DFT results

Nb_Zn-doped MgZnO2 (Pmc2_1, 3.12% of Zn sites, 6.6×10^20 cm^-3), ordered alloy, periodic array of neutral dopants, at the undoped r2SCAN lattice, site symmetry m by r2SCAN (remark: not checked against measurements) => average distance from Nb to its nearest neighbors 2.066 Å, length of the shortest bond to niobium 2.024 Å, length of the longest bond between niobium and its nearest neighbours 2.180 Å, displacement of the Nb atom from its ideal lattice site 0.35 Å, total moment μ_tot per dopant 2.01 μ_B, avg. NN bond length of the replaced host atom (undoped) 1.982 Å